| compound | space group | system | method | result | observed |
|---|---|---|---|---|---|
| MnPO₄ | Cmcm | - | GGA-PBE | maximum on-site magnetic moment 3.18 Bohr magnetons; saturation magnetic polarisation Js 0.69 T; absolute DOS spin polarization at EF 100 %; min(E_non-FM) − EFM 7 meV per magnetic atom | - |
| Tb₂S₃ | Cmcm | - | r²SCAN | atomic volume 23 Å^3/atom | - |
| LiIrTe₂ | P3̄m1 | - | HSE | calculated smallest valence-to-conduction band separation at the same k-point 1.01 eV | - |
| BeAl₂O₄ | P3̄m1 | - | r²SCAN | modulus of rigidity (G) 151.8 GPa; elastic modulus (E) 372 GPa | BeAl2O4 (chrysoberyl, Pnma): shear modulus 160 GPa (single crystal, 298 K, isotropic average); BeAl2O4 (Pnma): Young's modulus 446 GPa |
| ScHf₉Ir₃Si | P6₃/mmc | - | the learned potential PET-MAD (at r²SCAN's structures) | ML-potential formation energy E_form -0.596 eV per atom; energy above the mixture or the other candidate (machine-learning potential) 110 meV per atom; machine-learned force field (MLFF) pressure in the DFT-optimised unit cell 0.0 GPa | - |
| LiNiVO₄ | Imma | element: Li | PBE+U | avg. E_bind of Li in the lattice 4.87 eV per atom; average potential vs. Li metal for complete Li removal 4.87 V | - |
| Mn₂O₃ | P3̄1c | - | r²SCAN+U | calculated density 5.07 g/cm³; E_hull (compound itself excluded from the hull) 39 meV per atom | Mn2O3 (phase not stated): density 4810 kg/m³ |
| antiperovskite Ca₃BiN | Pm3̄m | - | HSE | calculated smallest valence-to-conduction band separation at the same k-point 1.05 eV; calculated density 4.87 g/cm³; E_hull (compound itself excluded from the hull) -135 meV per atom | - |